| compound | space group | functional | remark | result | lab value |
|---|---|---|---|---|---|
| In$_{3}$SeS$_{2}$ | Cm, monoclinic | hybrid DFT (HSE06) | - | calculated min. direct gap 1.50 eV | - |
| Rb$_{2}$PbCr$_{2}$O$_{8}$ | R$\bar{3}$m, rhombohedral | hybrid DFT (HSE06) | - | calculated min. direct gap 3.80 eV | - |
| K$_{2}$NaPO$_{4}$ | I$\bar{4}$2m, tetragonal | hybrid DFT (HSE06) | - | calculated min. direct gap 5.84 eV | - |
| defect chalcopyrite HgAl$_{2}$Te$_{4}$ | - | hybrid DFT (HSE06) | - | calculated min. direct gap 1.96 eV | - |
| YBi$_{2}$O$_{3}$Cl$_{3}$ | P2$_{1}$/m, monoclinic | hybrid DFT (HSE06) | - | calculated min. direct gap 4.38 eV | - |
| BeCdSi$_{2}$As$_{4}$ | I$\bar{4}$, tetragonal | hybrid DFT (HSE06) | - | calculated min. direct gap 1.83 eV | - |
| CaOsCdH$_{6}$ | F$\bar{4}$3m, cubic | hybrid DFT (HSE06) | - | calculated min. direct gap 4.22 eV | - |
| Na2PtI6 | P312 | r2SCAN+rVV10 | - | calculated min. direct gap 1.19 eV | - |
| Li$_{5}$H$_{4}$F | R3m, rhombohedral | DFT (r2SCAN) | - | calculated min. direct gap 5.27 eV | - |
| TlCa$_{2}$SbTe$_{4}$ | C2/c, monoclinic | hybrid DFT (HSE06) | - | calculated min. direct gap 1.50 eV | - |
| In$_{4}$N$_{2}$S$_{3}$ | C2/m, monoclinic | hybrid DFT (HSE06) | - | calculated min. direct gap 1.57 eV | - |
| Cs2TiWN4 | I-4 | hybrid DFT (HSE06) | - | calculated min. direct gap 2.51 eV; calculated fundamental gap including spin–orbit effects 2.46 eV | - |
| RbCaIrH6 | P3m1 | DFT (r2SCAN) | - | calculated min. direct gap 3.72 eV | - |
| Pt$_{7}$Sn$_{3}$Se$_{12}$ | P3m1, trigonal | hybrid DFT (HSE06) | - | calculated min. direct gap 1.30 eV; density ρ 8.18 g cm⁻³; ΔE vs. competing phases 33 meV/atom | - |
| K$_{2}$TaO$_{3}$(OH) | Cm, monoclinic | hybrid DFT (HSE06) | - | calculated min. direct gap 4.53 eV; calculated fundamental gap including spin–orbit effects 3.82 eV | - |
| KCdGeF$_{7}$ | C2, monoclinic | hybrid DFT (HSE06) | - | calculated min. direct gap 6.52 eV | - |
| Li$_{2}$ZnI$_{4}$ | I$\bar{4}$, tetragonal | r2SCAN+rVV10 | - | calculated min. direct gap 3.84 eV | - |
| Pm$_{2}$GeBr$_{2}$ | R$\bar{3}$m, rhombohedral | hybrid DFT (HSE06) | 4f levels left out | calculated min. direct gap 0.72 eV | - |
| HfTiCl$_{4}$ | Pmmn, orthorhombic | hybrid DFT (HSE06) | - | calculated min. direct gap 1.33 eV | - |
| Cs$_{6}$Ge$_{3}$Br$_{2}$Cl$_{10}$ | Cm, monoclinic | hybrid DFT (HSE06) | - | calculated min. direct gap 2.34 eV | - |
| TlSbS$_{2}$ | P2$_{1}$/m, monoclinic | DFT-PBE | - | calculated min. direct gap 0.95 eV | TlSbS2 (P-1): smallest direct gap = 1.69 eV (300 K, reflectivity) |
| Y$_{2}$Se$_{2}$S | Cmcm, orthorhombic | r2SCAN+rVV10 | - | calculated min. direct gap 1.34 eV | - |
| CsZrI$_{2}$F$_{5}$ | P2/m, monoclinic | hybrid DFT (HSE06) | - | calculated min. direct gap 2.55 eV | - |
| LuMg$_{2}$TaO$_{6}$ | R3, rhombohedral | hybrid DFT (HSE06) | - | calculated min. direct gap 6.30 eV; density ρ 7.25 g cm⁻³; ΔE vs. competing phases 35 meV/atom | - |